Simulation summary

hexagonal B4 Ir3 Sc1 in P6_3/m, at the r2SCAN equilibrium geometry by r²SCAN + Boltzmann transport with a constant relaxation time (remark: this method missed its lab check on Hall coefficients for a constant mean free path) => low-field ordinary Hall constant at 295 K for a field applied along the a direction (positive if hole-like) 48.3 ×10⁻¹⁰ m³/C, low-field ordinary RH (295 K, H ∥ c) 19.0 ×10⁻¹⁰ m³/C, directional mean of the ordinary Hall coefficient for ωcτ ≪ 1 at 295 K (RH < 0 for electrons) 38.5 ×10⁻¹⁰ m³/C
monoclinic arsenic triselenide, Ru_i by DD-RSH-CAM => shortest Ru–Se separation, defect charge +2 2.50 Å, shortest Ru–Se separation, defect charge +1 2.50 Å, shortest Ru–Se separation, defect charge 0 2.34 Å, shortest Ru–As separation, defect charge -2 2.33 Å
a-InGaZnO4 at a low density of 5.24 g/cm³, In atom (bonded to 6 O; to 5 O without the defect; 3.42 Å from the defect) at an O vacancy holding two H (charge 0; as two H on metals; the missing O was bonded to 2 In and 2 Zn; nearest metals In at 1.9 Å, In at 2.2 Å, Zn at 2.3 Å, Zn at 2.3 Å and Ga at 3.4 Å) by LAK on r²SCAN geometries (remark: such values missed their lab check, which had only other elements; a learned potential made the glass; the sign means little, as η is near 1) => ¹¹⁵In quadrupolar coupling constant C_Q 224 MHz
a-HfO2 between two TiN(001) contacts (5.2 extra O/nm²), O atom (bonded to 3 Hf at 2.03 to 2.23 Å; 2.6 Å from the defect's centre; 4.5 Å into the amorphous HfO2 from the electrode's outer plane) at an O vacancy (4.2 Å into the amorphous HfO2 from the electrode's outer plane) in a stack by LAK ΔSCF on r²SCAN geometries (remark: atoms' shifts narrowly missed their lab check; one small model of the interface; the stack has a lower, rebuilt form; includes a wider rearrangement of the stack; atoms move off their sites; the defect has rebonded away from its first site; the oxide's binding energies are probably too high) => O 1s binding energy relative to the Fermi level, calibrated to one measured line 530.56 eV
one W atom filling a single Si vacancy 0.4 Å beneath the Sc-terminated (010) facet of ScSi, axes c < a < b by RPBE on rescaled rev-vdW-DF2 geometries (remark: the same calculation in rev-vdW-DF2 missed its lab check on pure metals; reference state: run without spin, though it may be magnetic) => segregation energy ΔE_seg referenced to a like site 5.4 Å beneath the surface (negative values favour this site) -0.13 eV
zinc-blende boron phosphide, Ru_B, under the most favourable growth conditions for the dopant, Δμ_Ru = -0.66 eV and Δμ_B = -0.26 eV relative to the elemental phases by r²SCAN with HSE06 band edges (remark: not checked against measurements) => formation energy at the VBM for charge state +1 2.23 eV, formation energy at the VBM for charge state 0 3.50 eV, formation energy at the VBM for charge state -1 5.27 eV, formation energy at the VBM for charge state -2 8.07 eV, formation energy with the Fermi level at midgap 3.21 eV
non-crystalline SiCN hydrogenated to 39 at.% H (cell formula Si36N22C28H54), reaction Si-C + HF → Si-F + H-C of one molecule with one Si-C bond, at one 1.89 Å bond picked for a low product, with the attacked Si bonded to 1 H, 1 N and 2 C, and the leaving C to 1 H and 3 Si at angles of 90°, 110° and 146° to the bond, with the molecule beside it, before it reacts by r²SCAN+rVV10 (remark: the glass is a bond-switching model) => r(Si_attacked–C_leaving) 1.92 Å, d(Si–F) between the attacked atom and the F from the molecule 3.28 Å, r(F_mol···H_transferred) 0.96 Å, C···H distance (leaving atom to transferred atom) 1.92 Å
wurtzite BeO in P63mc, Ge on Be's site, with the pure elements as reservoirs by rev-vdW-DF2 with HSE06 band edges (remark: not checked against measurements) => formation energy with the Fermi level at midgap 7.99 eV, preferred defect charge q with the electron chemical potential at mid-gap 0.00 e